First-principles data

DD-PBE0 on HSE06 geometries predicts that W on a lattice site (WC) in cubic diamond (carbon) (charge 0, spin 1, about Td symmetry, nucleus: C with 3 C at 1.50 Å and 1 W at 1.87 Å, 1.87 Å from the atom with the most spin, mean of 4 alike) has an isotropic HFCC for ¹³C of -13.7 MHz, an anisotropic ¹³C HFC A_aniso (A∥ = A_iso + 2A_aniso) of 0.13 MHz and a spin density integrated over the atom's Voronoi cell of 0.046 electrons.
PBEsol on HSE06 geometries predicts that Be on Si's site next to P on Si's site in 4H-SiC (space group P63mc) (4H polytype, charge 0, spin 1/2, on the hexagonal site of Si and the quasi-cubic site of Si, about C1 symmetry, nucleus: C with 4 Si at 1.89 to 1.90 Å, 2.96 Å from the atom with the most spin) has an isotropic HFCC for ¹³C of 8.23 MHz, an anisotropic ¹³C HFC A_aniso (A∥ = A_iso + 2A_aniso) of 7.21 MHz and a spin density integrated over the atom's Voronoi cell of 0.065 electrons.